[r2SCAN+rVV10] Pnma TaVO5(010) on Pmn21 Cu2ZnSiS4(010): interfacial work of separation = 0.440 J m⁻², minimum distance across the interface d_min = 1.70 Å, interfacial dipole = 1.00 eV
[r2SCAN+rVV10] fcc Cu (110) grown on fcc Ni (110), lattice match 3: interfacial work of separation = 4.86 J m⁻², minimum distance across the interface d_min = 2.48 Å, Φ(film) − Φ(substrate) = 0.226 eV
[r2SCAN+rVV10] Pt (001)/tetragonal zirconia-structured HfO2 (001) interface (remark: this method failed a lab check: a work of adhesion's change between two substrates): interfacial work of separation = 1.31 J m⁻², work of adhesion (lesser of the work of separation and twice the metal surface energy) = 1.31 J m⁻², contact angle θ = 118 deg
[r2SCAN+rVV10] trigonal Te (10-10) grown on tetragonal K2HgO2 (101): interfacial work of separation = 0.486 J m⁻², minimum distance across the interface d_min = 2.29 Å, interfacial dipole = 2.56 eV